Computed values

the reaction Mo(C6H6)2* → Mo(cyclo[CCHCHCHCHCH])(C6H6)* + H* on Mo(110) precovered with 1.7 C6H6 per nm² (supercell area of 1.75 nm²) was studied in harmonic transition-state theory on rev-vdW-DF2 (remark: this method missed its lab check on clean surfaces' barriers; any barrier to entering the layer is left out; may be too fast, as any rise to the separated fragments isn't counted), where its decadic logarithm of the reactive sticking coefficient at 300 °C in the absence of blocking by the layer equals 0.0.
Within harmonic transition-state theory on r2SCAN+rVV10//rev-vdW-DF2, the reaction Ru(EtCp)(dmpd)* → Ru(EtCp)* + dmpd* on Ru(0001) precovered with 10.1 H per nm² (1.59 nm² cell, dmpd: 2,4-dimethylpentadienyl) (remark: the same calculation in rev-vdW-DF2 missed its lab check on clean surfaces' barriers; the search may have missed a lower arrangement of the layer; any barrier to entering the layer is left out; only an estimate, as no saddle converged; may be too fast, as any rise to the separated fragments isn't counted; further bonds break past the saddle) is found to have a decadic logarithm of the reactive sticking coefficient at 300 °C in the absence of blocking by the layer of 0.0.